{"compound": "single Zr atom adsorbed on Rh(110)", "method": "PBEsol", "shortest interatomic distance to Rh at the top of the lowest hopping barrier [Å]": 2.37, "Δz from the clean surface's topmost atom, at the saddle point of the hop with the lowest activation energy [Å]": 1.18, "net Bader charge at the saddle point of the lowest-energy hopping path [e]": 1.32, "unsigned Hirshfeld spin moment of the adatom in the transition state for the easiest hop [μB]": 0.00}